{"formula": "La2RuGe2", "sg": "C2/m", "xc": "r2SCAN", "La 5d orbital occupancy per atom": 2.1, "DOS-weighted average of E − EF over occupied La 5d states [eV]": -1.96, "La 4f orbital occupancy per atom": 0.2, "DOS-weighted average of E − EF over occupied La 4f states [eV]": -1.48, "Ru 4d orbital occupancy per atom": 7.4, "DOS-weighted average of E − EF over occupied Ru 4d states [eV]": -2.10}
{"formula": "LuMnGe2", "sg": "Cmmm, no. 65", "xc": "r2SCAN", "Lu 5d orbital occupancy per atom": 2.3, "DOS-weighted average of E − EF over occupied Lu 5d states [eV]": -3.00, "Lu 4f orbital occupancy per atom": 14, "DOS-weighted average of E − EF over occupied Lu 4f states [eV]": -4.89, "Mn 3d orbital occupancy per atom": 5.6, "DOS-weighted average of E − EF over occupied Mn 3d states [eV]": -2.89}
{"formula": "Hf2Ru5B4", "sg": "Pbam, no. 55", "xc": "r2SCAN", "Hf 5d orbital occupancy per atom": 2.8, "DOS-weighted average of E − EF over occupied Hf 5d states [eV]": -3.59, "Ru 4d orbital occupancy per atom": 7.2, "DOS-weighted average of E − EF over occupied Ru 4d states [eV]": -3.61, "B 2p orbital occupancy per atom": 2.4, "DOS-weighted average of E − EF over occupied B 2p states [eV]": -4.94}
{"formula": "MnNb4C2S4", "sg": "P2/m, no. 10", "xc": "r2SCAN", "Mn 3d orbital occupancy per atom": 5.3, "DOS-weighted average of E − EF over occupied Mn 3d states [eV]": -3.81, "Nb 4d orbital occupancy per atom": 4.0, "C 2p orbital occupancy per atom": 3.2, "DOS-weighted average of E − EF over occupied C 2p states [eV]": -4.68, "S 3p orbital occupancy per atom": 4.6}
{"formula": "CsMo3S3", "sg": "P63/m, no. 176", "xc": "r2SCAN", "Cs 5p orbital occupancy per atom": 6.0, "DOS-weighted average of E − EF over occupied Cs 5p states [eV]": -9.78, "Mo 4d orbital occupancy per atom": 5.1, "DOS-weighted average of E − EF over occupied Mo 4d states [eV]": -3.39, "S 3p orbital occupancy per atom": 4.7, "DOS-weighted average of E − EF over occupied S 3p states [eV]": -4.45}
{"formula": "Y5Ni2Sb", "sg": "I4/mcm, no. 140", "xc": "r2SCAN", "Y 4d orbital occupancy per atom": 2.1, "DOS-weighted average of E − EF over occupied Y 4d states [eV]": -1.70, "Ni 3d orbital occupancy per atom": 8.8, "DOS-weighted average of E − EF over occupied Ni 3d states [eV]": -1.89, "Sb 5s orbital occupancy per atom": 1.5, "DOS-weighted average of E − EF over occupied Sb 5s states [eV]": -9.90}
{"formula": "Bi4O5I2", "sg": "P21", "xc": "r2SCAN", "Bi 6s orbital occupancy per atom": 1.8, "occupied Bi 6s band center relative to the valence band maximum [eV]": -8.56, "Bi 6p orbital occupancy per atom": 1.5, "occupied Bi 6p band center relative to the valence band maximum [eV]": -3.56, "O 2p orbital occupancy per atom": 5.0, "occupied O 2p band center relative to the valence band maximum [eV]": -2.78}
{"formula": "Sc2Ta3Ge4", "sg": "P21/c, no. 14", "xc": "r2SCAN", "Ge 4p orbital occupancy per atom": 3.0, "DOS-weighted average of E − EF over occupied Ge 4p states [eV]": -3.48}
{"formula": "Au2HfTe3", "sg": "P21/m, no. 11", "xc": "r2SCAN+rVV10", "Au 5d orbital occupancy per atom": 9.6, "DOS-weighted average of E − EF over occupied Au 5d states [eV]": -5.42, "Hf 5d orbital occupancy per atom": 3.0, "DOS-weighted average of E − EF over occupied Hf 5d states [eV]": -3.66, "Te 5s orbital occupancy per atom": 1.8, "DOS-weighted average of E − EF over occupied Te 5s states [eV]": -11.99}
{"formula": "SrPd2Cu3", "sg": "P6/mmm, no. 191", "xc": "r2SCAN", "Pd 4d orbital occupancy per atom": 9.6, "DOS-weighted average of E − EF over occupied Pd 4d states [eV]": -2.73, "Cu 3d orbital occupancy per atom": 9.8, "DOS-weighted average of E − EF over occupied Cu 3d states [eV]": -2.56}
{"formula": "TiMoB4", "sg": "Immm, no. 71", "xc": "r2SCAN", "Ti 3d orbital occupancy per atom": 2.9, "DOS-weighted average of E − EF over occupied Ti 3d states [eV]": -3.77, "Mo 4d orbital occupancy per atom": 5.1, "DOS-weighted average of E − EF over occupied Mo 4d states [eV]": -4.24, "B 2p orbital occupancy per atom": 2.5, "DOS-weighted average of E − EF over occupied B 2p states [eV]": -6.16}
{"formula": "PuI2F", "sg": "R3m, no. 160", "xc": "r2SCAN+rVV10", "Pu 6d orbital occupancy per atom": 1.4, "occupied Pu 6d band center relative to the valence band maximum [eV]": -3.59, "Pu 5f orbital occupancy per atom": 5.2, "occupied Pu 5f band center relative to the valence band maximum [eV]": -1.03, "I 5p orbital occupancy per atom": 5.1, "occupied I 5p band center relative to the valence band maximum [eV]": -2.37}
{"formula": "MgB2C2", "sg": "Cmce, no. 64", "xc": "r2SCAN", "B 2p orbital occupancy per atom": 2.4, "C 2p orbital occupancy per atom": 3.6, "occupied C 2p band center relative to the valence band maximum [eV]": -3.94}
{"formula": "Cu2CoB2O6", "sg": "P21/c, no. 14", "xc": "r2SCAN+U", "O 2p orbital occupancy per atom": 5.1, "occupied O 2p band center relative to the valence band maximum [eV]": -4.16}
{"formula": "Ac3Bi2Te", "sg": "Immm", "xc": "r2SCAN+rVV10", "Ac 6d orbital occupancy per atom": 2.0, "Ac 5f orbital occupancy per atom": 0.3, "DOS-weighted average of E − EF over occupied Ac 5f states [eV]": -3.08, "Bi 6s orbital occupancy per atom": 1.5, "DOS-weighted average of E − EF over occupied Bi 6s states [eV]": -10.90, "Bi 6p orbital occupancy per atom": 3.7}
{"formula": "As4Te3", "sg": "R-3m", "xc": "r2SCAN+rVV10", "Te 5p orbital occupancy per atom": 4.1, "DOS-weighted average of E − EF over occupied Te 5p states [eV]": -3.34}